| formula | symmetry | system | theory | result |
|---|---|---|---|---|
| YAgSe2 | P2/m | at the lattice parameters of YAgS2 | PBEsol | static dielectric constant κ 16.7 |
| Heusler TiCu2In | Fm-3m | - | PBEsol | resistivity ρ at 300 K 18.8 μΩ-cm |
| In2Ga5AlN8 | P3m1 | - | PET-MAD-S 1.6 (machine-learned potential) | V/N 12.3 Å³/atom |
| TiMo2Al9 | Fmmm | - | PBEsol | V/N 15.0 Å³/atom |